Calculated properties

compound  space group  theory  Debye temperature (elastic) [K]
Y2Cr2CoAl  C2/m  PET-OMat-S (machine-learned potential)  329.2
tetragonal AlCuNiNb  I4̄m2, #119  r2SCAN meta-GGA  390.0